DFT results

Q: What does r²SCAN+rVV10//rev-vdW-DF2 give for Rh(EtCp)(chd) adsorbed on Rh(211) precovered with 11.2 H per nm² (1.78 nm² cell, chd: 1,3-cyclohexadiene) (remark: the same calculation in rev-vdW-DF2 missed its lab check on clean surfaces; an adsorbate's ring lies on the surface, and has nearly left its metal; the slab's lower magnetic state isn't used; it binds differently on the clean surface)?
A: The change in adsorption energy from the clean surface (positive if weaker) is 0.66 eV.

Task: estimate the rev-vdW-DF2 result for SiH₂I₂* on NiSi₂(111) (Si-terminated) with 15.6 Ni per nm² pre-adsorbed (cell cross-section 1.15 nm^2) (remark: this method missed its lab check on clean surfaces; an adsorbed state may be short-lived; it may split as it lands; it binds differently on the clean surface).
Answer: change in adsorption energy from the clean surface (positive if weaker) -2.10 eV

Task: estimate the RPBE//rev-vdW-DF2 result for the COOH adsorbate on Mo(110) precovered with ethylcyclopentadienyl at an areal density of 2.3 nm⁻² (cell cross-section 1.75 nm^2) (remark: the same calculation in rev-vdW-DF2 missed its lab check on clean surfaces; the clean surface's cell may differ in width).
Answer: change in adsorption energy from the clean surface (positive if weaker) 0.62 eV

Q: What does r²SCAN+rVV10//rev-vdW-DF2 give for HCOO adsorbed on Ru(0001) precovered with 1.9 (MeCp) per nm² (1.59 nm² cell) (remark: the same calculation in rev-vdW-DF2 missed its lab check on clean surfaces; the clean surface's cell may differ in width)?
A: The change in adsorption energy from the clean surface (positive if weaker) is -0.26 eV.

Q: What does RPBE//rev-vdW-DF2 give for CHOH adsorbed on Ir(211) precovered with 1.6 hfac per nm² (1.82 nm² cell, hfac: hexafluoroacetylacetonate) (remark: the same calculation in rev-vdW-DF2 missed its lab check on clean surfaces; the clean surface's cell may differ in width)?
A: The change in adsorption energy from the clean surface (positive if weaker) is -0.02 eV.

Q: What does rev-vdW-DF2 give for SiH3CH3 adsorbed on Ni/Si-terminated NiSi(111) precovered with 1.9 acac per nm² (1.54 nm² cell, acac: acetylacetonate) (remark: this method missed its lab check on clean surfaces; the clean surface's cell may differ in width)?
A: The change in adsorption energy from the clean surface (positive if weaker) is -0.03 eV.

Q: What does RPBE//rev-vdW-DF2 give for SiH₂I₂ adsorbed on Si-terminated RhSi(011) (MnP type, axes b < a < c) carrying 8.8 preadsorbed Cl per nm² (cell cross-section 1.58 nm^2) (remark: the same calculation in rev-vdW-DF2 missed its lab check on clean surfaces; an adsorbed state may be short-lived; it may split as it lands; it binds differently on the clean surface)?
A: The change in adsorption energy from the clean surface (positive if weaker) is 1.19 eV.

Q: What does optB88-vdW//rev-vdW-DF2 give for SiH₃Cl on the Si-terminated (112) surface of tetragonal MoSi₂ bearing 2.4 (CH₃)₃CN species per nm² (cell cross-section 1.65 nm^2) (remark: the same calculation in rev-vdW-DF2 missed its lab check on clean surfaces; the clean surface's cell may differ in width)?
A: The change in adsorption energy from the clean surface (positive if weaker) is -0.05 eV.

Q: What does r²SCAN+rVV10//rev-vdW-DF2 give for TaI₅* on TaSi₂(101̄2) (Si-terminated) with 13.8 H per nm² pre-adsorbed (cell cross-section 1.53 nm^2) (remark: the same calculation in rev-vdW-DF2 missed its lab check on clean surfaces; an adsorbed state may be short-lived; the clean surface was searched harder than the layer; it binds differently on the clean surface)?
A: The change in adsorption energy from the clean surface (positive if weaker) is 1.55 eV.

Task: estimate the RPBE//rev-vdW-DF2 result for NiCp(NO) adsorbed on Al/Ni-terminated NiAl(110) precovered with 3.0 (Cp) per nm² (cell cross-section 1.64 nm^2) (remark: the same calculation in rev-vdW-DF2 missed its lab check on clean surfaces; the clean surface's cell may differ in width).
Answer: change in adsorption energy from the clean surface (positive if weaker) 1.04 eV

Task: estimate the optB88-vdW//rev-vdW-DF2 result for SiCl₄ on the Si-terminated IrSi(011) surface (axes b < a < c) with a precoverage of 19.1 Ir per nm² (cell cross-section 1.57 nm^2) (remark: the same calculation in rev-vdW-DF2 missed its lab check on clean surfaces; the surface itself rearranges; it binds differently on the clean surface).
Answer: change in adsorption energy from the clean surface (positive if weaker) -0.16 eV

Task: estimate the rev-vdW-DF2 result for Rh(CH₂CHCH₂) on the Al-precovered (11.9 atoms nm⁻²), Al/Rh-terminated RhAl(110) surface (cell cross-section 1.01 nm^2) (remark: this method missed its lab check on clean surfaces; it binds differently on the clean surface).
Answer: change in adsorption energy from the clean surface (positive if weaker) -2.22 eV

Q: What does rev-vdW-DF2 give for Si₂Cl₆ on Si-terminated CoSi₂(111) with 3.4 acac nm⁻² preadsorbed (1.49 nm² cell, acac: acetylacetonate) (remark: this method missed its lab check on clean surfaces; the surface itself rearranges; the layer rearranges into a lower form than its reference; the layer has a lower arrangement that the search missed; the clean surface's cell may differ in width)?
A: The change in adsorption energy from the clean surface (positive if weaker) is 0.05 eV.

Task: estimate the rev-vdW-DF2 result for AlH(CH3) adsorbed on Al-terminated RuAl(100) precovered with 2.5 Me-amd per nm² (1.61 nm² cell, Me-amd: N,N'-dimethylacetamidinate) (remark: this method missed its lab check on clean surfaces; the clean surface's cell may differ in width).
Answer: change in adsorption energy from the clean surface (positive if weaker) -0.12 eV

Task: estimate the optB88-vdW//rev-vdW-DF2 result for Ni(CH₂CCH₂) adsorbate on delta-Ni₂Si(100) indexed with b < a < c, Ni termination, precovered with SiCl at 8.6 nm⁻² (cell cross-section 1.05 nm^2) (remark: the same calculation in rev-vdW-DF2 missed its lab check on clean surfaces; the layer has a lower arrangement that the search missed; it binds differently on the clean surface).
Answer: change in adsorption energy from the clean surface (positive if weaker) 2.27 eV